DFT results

crystal & symmetry & case & functional & remark & result & expt. \\
\hline
orthorhombic CuSc$_2$S(001) surface & Cmcm & 11.2 Å film & DFT-HSE06 & doubtful: it includes the strain energy of another functional's geometry & surface energy σ 1.25 J m⁻² & - \\
tetragonal PdFe$_4$Hf$_5$(110) surface & P4/mmm & 8.7 Å film & DFT-HSE06 & - & computed bandgap energy 0.00 eV & - \\
monoclinic GaAgP$_2$Se$_6$ & C2 & - & MACE-MPA-0+D3(BJ) (machine-learned potential) & - & enthalpy of formation -0.23 eV per atom & - \\
rhombohedral Cu$_3$P$_2$O$_8$ & R3 & Sb-for-P substitution (site 2 of 2), 1 in 4 & DFT-HSE06 & not the ground state & computed ε(lowest unoccupied) − ε(highest occupied) 2.914 eV; total spin magnetic moment of the cell 6 Bohr magnetons; largest atomic spin magnetic moment 0.768 Bohr magnetons & - \\
hexagonal perovskite Ta$_4$Ba$_5$O$_{15}$ & - & Ir-for-Ta substitution (3-fold site), 1 in 4 & DFT (LDA) & doubtful: it includes the strain energy of another functional's geometry & substitutional energy 8.51 eV & - \\
orthorhombic Hg$_3$BeTe$_2$S$_2$ & Amm2 & - & DFT-PBEsol & - & computed bandgap energy 0.00 eV & - \\
Zr3NbC2N2 & P-6m2 & (11-20) surface, 6.3 Å film & DFT-HSE06 & - & DOS near E$_F$ (about ±0.2 eV) 0.440 states/eV per atom & - \\
FeCoNiB3 & Cm & - & DFT-r2SCAN & - & a-axis lattice constant 7.263 Å; unit-cell parameter b 2.897 Å; unit-cell parameter c 8.919 Å & - \\
AmP & Fm-3m & (001) surface, 11.2 Å film & DFT (LDA) & - & surface energy σ 1.04 J m⁻² & - \\
hexagonal CdO(10$\bar{1}$0) surface & P6$_3$/m & 12.3 Å film & DFT-PBEsol & - & surface energy σ 0.57 J m⁻² & CdO (Fm-3m): mean surface energy 0.5 J/m² (rough surface enthalpy from heat of dissolution of powder, heat of solution calorimetry) \\
Cd5HgS3Te3 & Cm & - & DFT-PBEsol & - & enthalpy of formation -0.41 eV per atom & - \\
cubic AgBC$_4$N$_4$ & P$\bar{4}$3m & Pd-for-Ag substitution, 1 in 4 & r²SCAN+rVV10 & - & computed largest gap near E$_F$ 1.948 eV; computed ε(lowest unoccupied) − ε(highest occupied) 1.948 eV & - \\